Calculated properties

HSE06@PBE predicts that a (11$\bar{2}$0)-oriented surface of In$_{2}$GaP$_{3}$ (P3m1) (6.1 Å thick film) has a CBM depth below vacuum of 4.52 eV.